LiNaBi2Te4 [Imma], Imma order with 46% unlike pairs by HSE06 hybrid DFT → calculated VBM–CBM gap 1.7 eV
CoGa8Ni3Y4 [No. 8] by HSEsol → calculated VBM–CBM gap 0.0 eV
AsCa2PPbSn [No. 99], +2% isotropic strain within the (001) plane by HSE06 hybrid DFT → calculated VBM–CBM gap 0.0 eV
BiI6InK2 [No. 146] by HSE06 hybrid DFT → calculated VBM–CBM gap 1.9 eV
MoSe2 [No. 136] by HSE06 hybrid DFT → calculated VBM–CBM gap 0.0 eV [experiment: MoSe2 (P63/mmc): band gap = 1.09 eV]
Nb5Ta [No. 189] by HSE12s+SOC → calculated VBM–CBM gap 0.0 eV
AlPt2SiZn4 [No. 187] by DFT (PBEsol) → calculated VBM–CBM gap 0.0 eV
GeIn2O6Zn [No. 146] by sX-LDA → calculated VBM–CBM gap 3.6 eV
Fe2NiSn [No. 123], fixed Ir2NiSn cell by HSE06 hybrid DFT → calculated VBM–CBM gap 0.0 eV
ZnTe [P6422], at 6 GPa by TASK → calculated VBM–CBM gap 1.6 eV [experiment: ZnTe (sphalerite, F-43m) at ambient pressure: band gap = 2.2 eV]
Al4Co3Pt [No. 47], fixed Ru3PtAl4 cell by HSE06 hybrid DFT → calculated VBM–CBM gap 0.0 eV
C3In3Ti [No. 194] by HISS (remark: doubtful: a missing or small moment may come from starting with too little spin, or none) → calculated VBM–CBM gap 0.0 eV
BaS4SnSr [No. 107] by B3PW91 → calculated VBM–CBM gap 1.5 eV
PtS8Sn2Ta [No. 156], fixed TaSn2PtSe8 cell by HSE06 hybrid DFT → calculated VBM–CBM gap 0.0 eV
CoGa5Pd4 [No. 123] by MS-B86bl → calculated VBM–CBM gap 0.0 eV
TaPd [P4/nmm] by HSEsol → calculated VBM–CBM gap 0.0 eV